DFT results

[r2SCAN on r2SCAN+rVV10 geometries] 2H-WSe2 (P63/mmc) with Sb on 2.08% of the Se sites (6.7×10²⁰ cm⁻³), bulk layered crystal, periodic array of neutral dopants, at the undoped r2SCAN+rVV10 lattice, no spin-orbit coupling (remark: not checked against measurements): doping-induced valence band edge shift (aligned at the host cores) = 0.060 eV, unfolded weight at the valence band edge Ev = 97 %, Sb contribution to the valence band maximum = 3.0 %, CBM energy of the doped crystal relative to the pristine CBM, after alignment at the host cores = 0.019 eV, unfolded spectral weight of the conduction band minimum = 98 %, fraction of the conduction band edge state on antimony = 0.5 %
[LAK on r2SCAN geometries] hexagonal wurtzite-phase CdS, space group P6₃mc (No. 186), with Al on 6.25% of the Cd sites (1.2×10^21 cm^-3), neutral dopants in a periodic supercell, lattice constants fixed at the undoped r2SCAN+rVV10 values, without SOC (remark: not checked against measurements): doping-induced valence band edge shift (aligned at the host cores) = -0.057 eV, unfolded weight at the valence band edge Ev = 80 %, Al contribution to the valence band maximum = 0.1 %, CBM energy of the doped crystal relative to the pristine CBM, after alignment at the host cores = -0.137 eV, unfolded spectral weight of the conduction band minimum = 96 %, fraction of the conduction band edge state on aluminum = 3.6 %
[HSE06 on r2SCAN geometries] α-Ga₂O₃:Sn (R-3c) with Sn_Ga on 3.12% of Ga sites, 1.3×10²¹ cm⁻³, periodically repeated neutral dopants, lattice constants fixed at the undoped r2SCAN values, no SOC (remark: not checked against measurements): doping-induced valence band edge shift (aligned at the host cores) = -0.055 eV, unfolded weight at the valence band edge Ev = 99 %, Sn contribution to the valence band maximum = 0.2 %, CBM energy of the doped crystal relative to the pristine CBM, after alignment at the host cores = -0.246 eV, unfolded spectral weight of the conduction band minimum = 98 %, fraction of the conduction band edge state on tin = 4.5 %
[r²SCAN] Si3Ge (P-4m2) with Sb on 1.04% of the Si sites (3.8×10²⁰ cm⁻³), ordered alloy, periodic array of neutral dopants, site beside 2 Si and 2 Ge, at the undoped r2SCAN lattice, site symmetry mm2, no spin-orbit coupling (remark: not checked against measurements; another form is close in energy, and other methods may prefer it): doping-induced valence band edge shift (aligned at the host cores) = -0.021 eV, unfolded weight at the valence band edge Ev = 99 %, Sb contribution to the valence band maximum = 1.3 %, CBM energy of the doped crystal relative to the pristine CBM, after alignment at the host cores = -0.036 eV, unfolded spectral weight of the conduction band minimum = 99 %, fraction of the conduction band edge state on antimony = 1.9 %